{"compound": "KNiFeAs2", "space_group": "I-4m2", "method": "PBE", "cell volume per atom [Å^3/atom]": 20.0}
{"compound": "monoclinic Ag5CuSn2", "space_group": "Pm", "method": "PET-OMat-S (machine-learned potential)", "ΔEf [eV per atom]": 0.01}
{"compound": "hexagonal BaCl2", "space_group": "P-62m", "method": "LAK", "calculated min. direct gap [eV]": 5.152}
{"compound": "orthorhombic La4Se3S2O2", "space_group": "Amm2", "system": "P = 1 GPa", "method": "PBE", "longest S–X distance (X = first-shell neighbor) [Å]": 2.749, "relative volume change [%]": -2.613}
{"compound": "rhombohedral HfZrCN", "space_group": "R3m", "system": "-1% (0001) biaxial strain", "method": "PBE", "calculated bandgap energy [eV]": 0.00}
{"compound": "monoclinic ScYO3", "space_group": "C2/m", "method": "PBEsol", "calculated min. direct gap [eV]": 3.809}
{"compound": "Ca2ZrSnO6", "space_group": "P4/mmm", "system": "on the lattice of Sr2ZrSnO6", "method": "PBE", "electron effective mass m* [m0]": 0.32}
{"compound": "WMo3Se8", "space_group": "Pmm2", "system": "+1.5% biaxial strain in the (010) plane, other dimensions held", "method": "LDA", "calculated bandgap energy [eV]": 0.79}
{"compound": "trigonal CoNi2Si6", "space_group": "P-3m1", "system": "-1.5% (0001) biaxial strain", "method": "revPBE", "remark": "doubtful", "energy difference ΔE with respect to the unstrained lattice [meV atom⁻¹]": 6.070}
{"compound": "Ni4N", "space_group": "Pm-3m", "method": "PBE", "cell volume per atom [Å^3/atom]": 10.5}
{"compound": "trigonal PbSiP2", "space_group": "P3m1", "method": "PBE+D3", "remark": "doubtful: the gap is so narrow that the bands may be inverted", "electron effective mass m* [m0]": 0.33}
{"compound": "BiSbSeTe2", "space_group": "P21/m", "method": "PBE+D3(BJ)", "cell parameter a [Å]": 7.356, "unit-cell parameter b [Å]": 4.243, "cell length c [Å]": 10.15, "density ρ [g/cc]": 7.178, "mean NN distance [Å]": 2.990, "lattice parameter β (conventional cell) [deg]": 103.9}
{"compound": "tetragonal Ba3ZrOsO7", "space_group": "I4mm", "method": "HSE06", "calculated bandgap energy [eV]": 0.00}
{"compound": "hexagonal Nb2SSe3", "space_group": "P-6m2", "system": "+1% (0001) biaxial strain", "method": "PBE+D3(BJ)", "cell volume per atom [Å^3/atom]": 21.0}
{"compound": "trigonal NaLi5P2", "space_group": "P3m1", "method": "PBEsol", "calculated bandgap energy [eV]": 0.83}
{"compound": "WTi2VO8", "space_group": "Pmmm", "system": "-1% uniaxial strain along [100]", "method": "PBE", "density of states N(E) averaged over approximately EF ± 0.4 eV [states/eV per atom]": 0.480, "spin polarization around the Fermi energy [%]": 52.02, "maximum local spin moment [Bohr magnetons]": 1.255, "energy difference ΔE with respect to the unstrained lattice [meV atom⁻¹]": 1.063, "tension-positive uniaxial stress [GPa]": -2.822}
{"compound": "MnCoNiAl", "space_group": "P4mm", "method": "SevenNet-l3i5 (machine-learned potential)", "Hill shear modulus [GPa]": 50.20, "aggregate Young's modulus Y (VRH) [GPa]": 137.6, "C11 [GPa]": 227.1, "C12 [GPa]": 206.6, "C13 [GPa]": 132.8, "C33 [GPa]": 213.4}
{"compound": "tetragonal ZrSi5N8", "space_group": "I-4", "system": "+1.5% biaxial (001) strain at constant perpendicular cell length", "method": "GFN1-xTB (tight binding)", "energy difference ΔE with respect to the unstrained lattice [meV atom⁻¹]": 6.505, "mean biaxial stress (tension positive) [GPa]": 6.110}
{"compound": "zinc-blende InP", "space_group": "F-43m", "system": "+2.4% biaxial strain in the (001) plane", "method": "r2SCAN", "directionally averaged hole effective mass (harmonic mean) [m0]": 0.146, "experiment": "unstrained InP (F-43m): hole mass = 0.56 m_e (300 K)"}
{"compound": "hexagonal MgS", "space_group": "P6_3mc", "system": "uniaxial [1-100] strain of -1%", "method": "PBE", "energy difference ΔE with respect to the unstrained lattice [meV atom⁻¹]": 0.398, "tension-positive uniaxial stress [GPa]": -0.551}
{"compound": "rhombohedral PdCoGe4", "space_group": "R-3m", "system": "P = 10 GPa", "method": "PET-MAD-S 1.6 (machine-learned potential)", "cell volume per atom [Å^3/atom]": 15.0}
{"compound": "rhombohedral HfTaCSi", "space_group": "R3m", "method": "PET-MAD-S 1.6 (machine-learned potential)", "remark": "without LO-TO splitting", "maximum zone-center phonon frequency (no LO-TO splitting) [cm⁻¹]": 613}
{"compound": "orthorhombic Co2NiAg", "space_group": "Pmm2", "method": "r2SCAN", "net spin moment [μB/atom]": 1.10}
{"compound": "tetragonal K2TaNbO6", "space_group": "P4/mmm", "method": "WC", "ΔEf [eV per atom]": -2.67}